DFT results

Within rev-vdW-DF2, the TS for P penetration into the Co/Si-terminated CoSi2(110) surface (1.2 phosphorus atoms nm⁻², on the path linking the energetically preferred shallow (≤ 2.15 Å) and deeper (2.15–4.3 Å) subsurface positions) (remark: the saddle leads to a state with a displaced host atom) is found to have a vibrational frequency of P in the fixed host (lower of two modes across the path) of 308 cm⁻¹ and a vibrational frequency of P in the fixed host (higher of two modes across the path) of 351 cm⁻¹. Within rev-vdW-DF2, the P/Mo(111) penetration TS (1.9 P atoms/nm², between the most stable surface site and the most stable site 2.15–4.3 Å below the surface) (remark: run without spin, though it may be magnetic; the saddle leads to a state with a displaced host atom) is found to have a vibrational frequency of P in the fixed host (lower of two modes across the path) of 398 cm⁻¹ and a vibrational frequency of P in the fixed host (higher of two modes across the path) of 442 cm⁻¹.